Simulation summary

Calculations on a free-standing (-111) film of 6 cation layers cut from monoclinic (P21/c) HfO2 (2×1 cell, bare, doped with 2 Y for Hf and 1 O vacancy per 87 Å² cell, dopants in the second cation layer) with one-shot HSE06 on r2SCAN+rVV10 orbitals and geometries (remark: not checked against measurements; includes a move of the O vacancy to the surface; the k-mesh can miss a band edge) yield an E<sub>vac</sub> − E<sub>VBM</sub> at the surface closest to the dopants of 7.26 eV, an ionization energy at the surface far from the dopants of 7.60 eV, a χ (dopant-side surface) of 1.82 eV, an electron affinity of the far surface of 2.16 eV and a calculated bandgap energy (counting any surface states) of 5.4 eV.
With r2SCAN+rVV10, we obtain for an unsupported 8-cation-layer (101) slab cleaved from ferroelectric o-HfO<sub>2</sub> (Pca21) (polar axis along c, 1 O per surface replaced by 2 Cl each, per 36 Å² cell) (remark: not checked against measurements; it may have no barrier to the lower form; only metastable; the k-mesh can miss a band edge) an ionization potential E<sub>vac</sub> − E<sub>VBM</sub> at the positively polarized surface of 6.35 eV, an ionization energy of the negative polar surface of 8.42 eV, a depth of the conduction band minimum below the vacuum level of the positive polar face of 3.53 eV, an EA (negative polar face) of 5.59 eV and a calculated bandgap energy (counting any surface states) of 2.8 eV.
Calculations on an isolated slab with 6 metal-atom layers built from bulk P42/nmc HfO<sub>2</sub> in the (101) orientation (indexed on a 3.6 × 3.6 × 5.2 Å cell, with 2 H2O taken up on each face, doped with 1 Si for Hf per 45 Å² cell, dopants in the outermost cation layer at the face with the lower vacuum level before doping) with r2SCAN+rVV10 (remark: not checked against measurements; includes the doped film's leaving its phase; sensitive to the arrangement of H; the k-mesh can miss a band edge) yield a surface ionization energy, face with the higher undoped-film vacuum level of 6.92 eV, an ionization potential, face with the lower vacuum level before doping of 5.19 eV, an electron affinity at the face with the higher pre-doping vacuum level of 3.45 eV, an electron affinity of the surface that had the lower vacuum level before doping of 1.72 eV and a calculated bandgap energy (counting any surface states) of 3.5 eV.
Calculations on a free-standing GeO<sub>2</sub>(110) thin film (rutile, P42/mnm, 6 cation layers) (2×1, bare film, 2 substitutional N on O sites and 1 O vacancy in each 36 Å² cell, dopants in the surface-most cation layer) with r2SCAN+rVV10 (remark: not checked against measurements; the k-mesh can miss a band edge) yield an E<sub>vac</sub> − E<sub>VBM</sub> at the surface closest to the dopants of 6.88 eV, an ionization energy at the surface far from the dopants of 7.20 eV, a χ (dopant-side surface) of 5.81 eV, an electron affinity of the far surface of 6.13 eV and a calculated bandgap energy (counting any surface states) of 1.1 eV.
With r2SCAN+rVV10, we obtain for a freestanding (0001)-oriented α-Al<sub>2</sub>O<sub>3</sub> (corundum structure, R-3c) film 7 cation layers thick (subsurface-doped with 1 In for Al per 78 Å² cell (second cation layer), 2×2, clean, cell for indices 4.8 × 4.8 × 13.0 Å) (remark: not checked against measurements; the k-mesh can miss a band edge) an E<sub>vac</sub> − E<sub>VBM</sub> at the surface closest to the dopants of 6.43 eV, an ionization energy at the surface far from the dopants of 6.55 eV, a χ (dopant-side surface) of 1.37 eV, an electron affinity of the far surface of 1.49 eV and a calculated bandgap energy (counting any surface states) of 5.1 eV.
Calculations on a free-standing (101) film of 8 cation layers cut from polar orthorhombic (Pca21) Hf0.5Zr0.5O2 (polar axis c, Hf and Zr in alternate planes, with 3 × (O replaced by NH) on each face per 37 Å² cell) with one-shot HSE06 on r2SCAN+rVV10 orbitals and geometries (remark: not checked against measurements; it may have no barrier to the lower form; sensitive to the arrangement of H; only metastable; the k-mesh can miss a band edge) yield an ionization potential E<sub>vac</sub> − E<sub>VBM</sub> at the positively polarized surface of 4.35 eV, a depth of the conduction band minimum below the vacuum level of the positive polar face of 0.74 eV and a calculated bandgap energy (counting any surface states) of 3.6 eV.
Calculations on a freestanding anatase-phase (I41/amd) TiO<sub>2</sub> nanosheet with (101) faces and 6 cation layers (2x1 cell, bare film, Sm-doped at 2 Ti sites with 1 O vacancy, cell area 39 Å², dopants in the 2nd cation layer) with one-shot HSE06 on r2SCAN+rVV10 orbitals and geometries (remark: not checked against measurements; the k-mesh can miss a band edge; 4f levels left out) yield an E<sub>vac</sub> − E<sub>VBM</sub> at the surface closest to the dopants of 7.82 eV and an ionization energy at the surface far from the dopants of 8.39 eV.
Calculations on a free-standing (100) film of 6 cation layers cut from body-centred tetragonal (P42/mnm) AlN (indices based on a 5.3 × 5.3 × 3.1 Å unit cell, 2×1 supercell, coverage of 2 H<sub>2</sub>O per 33 Å² on each side) with r2SCAN+rVV10 (remark: the same calculation in HSE06 missed its lab check; sensitive to the arrangement of H; the k-mesh can miss a band edge) yield a depth of the bulk valence band maximum below the average of the two surface vacuum levels of 6.60 eV.
Calculations on a free-standing (110) film of 12 cation layers cut from anatase (I41/amd) TiO2 (with 3 H2O taken up on each face per 25 Å² cell) with HSE06 on r2SCAN+rVV10 geometries (remark: not checked against measurements; some molecules are loosely bound and turn easily; sensitive to the arrangement of H; the k-mesh can miss a band edge) yield an IE (higher-E<sub>vac</sub> face) of 6.96 eV, an IE (lower-E<sub>vac</sub> face) of 6.89 eV, an electron affinity (E<sub>vac</sub> − E<sub>C</sub>), higher-E<sub>vac</sub> face of 3.07 eV, an electron affinity (EA) on the lower-vacuum-level side of 3.00 eV and a calculated bandgap energy (counting any surface states) of 3.9 eV.
With one-shot HSE06 on r2SCAN+rVV10 orbitals and geometries, we obtain for a free-standing (110) film of 6 cation layers cut from rutile (P42/mnm) GeO2 (2×1 cell, bare, doped with 1 Si for Ge per 36 Å² cell, dopants in the second cation layer) (remark: not checked against measurements; the k-mesh can miss a band edge) an E<sub>vac</sub> − E<sub>VBM</sub> at the surface closest to the dopants of 9.14 eV, an ionization energy at the surface far from the dopants of 9.07 eV, a χ (dopant-side surface) of 5.75 eV, an electron affinity of the far surface of 5.68 eV and a calculated bandgap energy (counting any surface states) of 3.4 eV.
Calculations on a freestanding Hf<sub>0.5</sub>Zr<sub>0.5</sub>O<sub>2</sub> membrane with (001) faces and 6 cation layers, derived from the monoclinic P21/c polymorph (2×1 lateral cell, Hf and Zr alternating plane by plane, bare surfaces, 1 Sr on Hf sites and 1 O vacancy per 53 Å² cell, dopants in the second cation layer in from the face with the lower vacuum level before doping) with r2SCAN+rVV10 (remark: not checked against measurements; includes a lasting rearrangement of the host; the k-mesh can miss a band edge) yield a surface ionization energy, face with the higher undoped-film vacuum level of 8.11 eV, an ionization potential, face with the lower vacuum level before doping of 7.19 eV, an electron affinity at the face with the higher pre-doping vacuum level of 3.78 eV, an electron affinity of the surface that had the lower vacuum level before doping of 2.86 eV and a calculated bandgap energy (counting any surface states) of 4.3 eV.
Calculations on an unsupported 6-cation-layer (100) slab cleaved from ferroelectric o-ZrO<sub>2</sub> (Pca21) (polar along c, 1×2 lateral cell, bare faces, 2 Dy for Zr with 1 O vacancy per 51 Å², dopants in the innermost layers) with one-shot HSE06 on r2SCAN+rVV10 orbitals and geometries (remark: not checked against measurements; the doped film is only metastable; the k-mesh can miss a band edge; 4f levels left out) yield an IE (higher-E<sub>vac</sub> face) of 8.35 eV, an IE (lower-E<sub>vac</sub> face) of 8.03 eV, an electron affinity (E<sub>vac</sub> − E<sub>C</sub>), higher-E<sub>vac</sub> face of 3.42 eV, an electron affinity (EA) on the lower-vacuum-level side of 3.11 eV and a calculated bandgap energy (counting any surface states) of 4.9 eV.